{"formula": "cubic AlAs(110)/perovskite YScO3(001) interface", "xc": "r2SCAN+rVV10 with HSE06 band edges", "band offset VBM(AlAs) − VBM(YScO3) [eV]": 2.70, "band offset CBM(AlAs) − CBM(YScO3) [eV]": -1.62}
{"formula": "tetragonal WO3(001) with a fcc Co(100) overlayer", "xc": "r2SCAN+rVV10", "minimum interfacial distance [Å]": 2.01, "potential step due to the interface dipole [eV]": -1.37}